Computed values

Calculations on the intermediate in the aqueous cleavage of the Si-O bond of Si(OSiH3)2(O⁻)-OSiH3 (a cluster model of SiO2 in an alkali) by H3PO4 (3 further explicit waters, etchant at 1 mol/L, associative path; at this point: adduct) with ωB97M-V/SMD//B3LYP-D4 yield a WBI of the Si–O bond to the leaving group of 0.64, an IAO charge on the central Si atom of 1.86 e and an IAO partial charge of the leaving oxygen atom of -1.00 e.
With ωB97M-V/SMD//B3LYP-D4, we obtain for the third transition state in the aqueous cleavage of the Si-O bond of Si(OH)3-OAs(OH)2 (a cluster model of arsenic-doped oxide) by two HF (3 further explicit waters, etchant at 1 mol/L, its parts already together, associative path; at this point: Si-O breaks) a WBI of the Si–O bond to the leaving group of 0.27, an IAO charge on the central Si atom of 1.92 e and an IAO partial charge of the leaving oxygen atom of -0.80 e.
Calculations on the first intermediate in the aqueous cleavage of the Si-O bond of Si(CH3)(OH)2-OSiH3 (a cluster model of a low-k organosilicate) by HF (4 further explicit waters, etchant at 1 mol/L, associative path; at this point: adduct) with ωB97M-V/SMD//B3LYP-D4 yield a WBI of the Si–O bond to the leaving group of 0.53, an IAO charge on the central Si atom of 1.80 e, an IAO partial charge of the leaving oxygen atom of -1.02 e and a bond order (Wiberg) of the new Si–F linkage of 0.41.